Calculated properties

TaRhCu3Ni (R3m) by r2SCAN meta-GGA → transverse elastic wave velocity in the polycrystal 2.841 km s⁻¹, Debye temperature Θ_D from the average sound velocity 409.0 K